DFT results

Compound  Symmetry  System  Method  Remark  Result
magnesium lanthanum yttrium oxide Mg2La3YO8  Amm2  -  DFT-r2SCAN  doubtful  hole mass (harmonic mean over directions) 1.944 m_e
AgAlO2 (silver aluminum oxide)  P63/mmc  under +2.25% shear between [0001] and [11-20]  PBEsol+D3(BJ)  doubtful  hole mass (harmonic mean over directions) 2.910 m_e
Sc2Al2GaN5  R-3m  -  DFT-r2SCAN  -  hole mass (harmonic mean over directions) 0.683 m_e; shear modulus (Hill average) 149.3 GPa; Young's modulus (Hill average) 370.7 GPa; elastic constant C11 486.1 GPa; elastic constant C12 137.9 GPa
KAg2AuS2  C2/c  -  DFT (LDA)  -  hole mass (harmonic mean over directions) 0.506 m_e
HfTe2I2  P-1  -  r²SCAN+D3(BJ)  -  hole mass (harmonic mean over directions) 0.931 m_e
LaCrO3 (lanthanum chromium oxide)  R-3c  -1.5% isotropic strain within the (10-10) plane  mBJ  doubtful  hole mass (harmonic mean over directions) 4.508 m_e
potassium lithium hafnium sulfide K2Li2HfS4  C2/m  under +2.25% shear between [010] and [001]  GAM  doubtful  hole mass (harmonic mean over directions) 0.839 m_e
BaZnO2 (barium zincate)  P3121  uniaxial [0001] strain of -1%  DFT-r2SCAN  -  hole mass (harmonic mean over directions) 2.189 m_e; energy relative to the unstrained cell 0.480 meV/atom; uniaxial stress, positive in tension -0.871 GPa
C8H8Br4  P21/c  under 1 GPa pressure  r²SCAN+D3(BJ)  -  hole mass (harmonic mean over directions) 1.369 m_e
HgK2SiSe4  I-42m  at the lattice parameters of K2HgGeSe4  HLE16  -  hole mass (harmonic mean over directions) 1.931 m_e
C5H10N2S2  C2/c  -  rVV10  -  hole mass (harmonic mean over directions) 3.041 m_e
Ba2SrCaTe4  P2/m  -  DFT-r2SCAN  -  hole mass (harmonic mean over directions) 0.420 m_e; shear modulus (Hill average) 20.32 GPa; Young's modulus (Hill average) 50.76 GPa; Poisson's ratio (Hill average) 0.249; longitudinal speed of sound in a polycrystal 3.559 km/s
C6H8Cl6Cu2N4  P-1  -  rVV10  not the ground state; doubtful: the gap is so narrow that the bands may be inverted  hole mass (harmonic mean over directions) 1.469 m_e
C14H10  P21  at 2 GPa  SOGGA  -  hole mass (harmonic mean over directions) 1.789 m_e
CO2  R-3c  -  r²SCAN+D3(BJ)  doubtful  hole mass (harmonic mean over directions) 4.396 m_e
lead tin magnesium telluride PbSnMgTe3  C2/c  C2 ordering, 71% unlike pairs  DFT-PBEsol  -  hole mass (harmonic mean over directions) 0.104 m_e
benzene I (C6H6)  -  -  rVV10  -  hole mass (harmonic mean over directions) 2.381 m_e
Mo3WS6Se2  Imm2  under +3.6% shear between [001] and [100]  r²SCAN+D3(BJ)  -  hole mass (harmonic mean over directions) 0.758 m_e; energy relative to the unstrained cell 6.377 meV/atom; shear stress 3.057 GPa
BaB2HfO6  R-3  -  DFT-r2SCAN  -  hole mass (harmonic mean over directions) 2.915 m_e; shear modulus (Hill average) 44.16 GPa; Young's modulus (Hill average) 115.7 GPa; elastic constant C11 261.8 GPa; elastic constant C12 76.55 GPa
LiVSe2  R3m  -0.75% biaxial strain in the (0001) plane  DFT (LDA)  -  hole mass (harmonic mean over directions) 1.298 m_e; energy relative to the unstrained cell 1.144 meV/atom; mean in-plane stress, positive in tension -1.450 GPa
lead aluminum niobium oxide Pb2AlNbO6  Fm-3m  under uniaxial strain of +2.4% in the [110] direction, other dimensions fixed  optB88-vdW  -  hole mass (harmonic mean over directions) 0.435 m_e
Pb4CdS4Se  R3m  uniaxial [11-20] strain of +2.25%  DFT-r2SCAN  -  hole mass (harmonic mean over directions) 0.254 m_e; energy relative to the unstrained cell 2.160 meV/atom; uniaxial stress, positive in tension 1.217 GPa
PtNa2C6N6  P-31m  -  DFT-r2SCAN  doubtful  hole mass (harmonic mean over directions) 3.115 m_e
C6H4BrNO3  P21/c  under 1 GPa pressure  rVV10  -  hole mass (harmonic mean over directions) 1.262 m_e